Calculated properties

amorphous InGaZnO4 (cooled at 270 K/ps), O atom (bonded to 1 In, 1 Ga and 2 Zn at 1.90 to 2.17 Å), defect-free, quenched sample 2 by r2SCAN with semicore states (remark: such values missed their lab check; a learned potential made the glass) → ¹⁷O QCC (C_Q) 2.81 MHz